First-principles data

Crystal & Symmetry & Theory & Result \\
\hline
tetragonal AgCl4Cu2Na & I-42m & r2SCAN + SOC & spin-orbit split-off energy 0.10 eV; SOC-induced valence-band spin splitting 0.00 meV; spin splitting of the conduction band 0.00 meV \\
rhombohedral Li3S8Sc3Ti & R-3m & r2SCAN + SOC & spin-orbit split-off energy 0.099 eV; SOC-induced valence-band spin splitting 0.00 meV; VB spin-splitting coefficient α 0.00 eV Å; spin splitting of the conduction band 0.00 meV; conduction-band spin-splitting coefficient α 0.00 eV Å \\